Calculated properties

We ran DFT-PBEsol on In2Al5Sb7 [Imm2] and found that its lattice parameter a is 4.435 Å, its unit cell dimension b is 30.97 Å and its c-axis lattice parameter is 6.237 Å.

When Cu-site Pt (PtCu) (next to 6 Ag and 6 Cu) in Ag2Cu7 [R-3] (substitution level 1/28) is calculated with DFT-r2SCAN, the lattice parameter a is 4.613 Å, the c-axis lattice parameter is 19.04 Å, the average nearest-neighbor distance at the 12-coordinate dopant site is 2.684 Å and the relative variation of the volume per atom is 1.132 %.